MnAg4Au4Cu2 (Cm)
functional: LDA
remark: doubtful: it includes the strain energy of another functional's geometry
energy of mixing from MnAu8Cu2 and MnAg8Cu2 in the C2/m structure: -30.10 meV/atom

Sr4Mg3 (I4/mmm), (101) surface, 8.1 Å film
functional: LDA
density of states within about 0.2 eV of the Fermi level: 1.039 states/eV per atom

Ag4Si (P-421c)
functional: PET-OMat-S (machine-learned potential)
bulk modulus: 70 GPa

VMn2Se3 (Pm)
functional: rVV10
lattice constant a: 7.098 Å
lattice constant b: 3.575 Å
lattice constant c: 9.776 Å

Co6BGe2 (P-62m), neutral B_Ge center, 27-atom cell
functional: r2SCAN
density of states within about 0.4 eV of the Fermi level: 0.740 states/eV per atom
spin polarisation near the Fermi level: -66.93 %
net spin moment of the cell: 22.71 μB
largest spin moment on one atom: 1.494 μB

Ge8SSe6Te (P1), As_Se center (site 3 of 6), 1 in 12
functional: PBEsol
lattice constant a: 3.891 Å
lattice constant b: 7.037 Å
lattice constant c: 13.51 Å
mean distance from the doped site to its 6 nearest neighbours: 2.706 Å
change in volume per atom: -1.097 %

Hf3Ti2S4Se6, 2D slab
functional: r2SCAN
calculated gap between filled and empty levels: 0.620 eV

CaAl2O4 (P21/m), Mo_Ca center, 1 in 4
functional: r2SCAN
net spin moment of the cell: 4 μB
largest spin moment on one atom: 2.426 μB